CoMoVTi in F-43m, neutral Co on the Mo site (Co(Mo)), 32-atom cell, from the pure elements by TM (remark: doubtful: it includes the strain energy of another functional's geometry) -> ΔEf -0.1 eV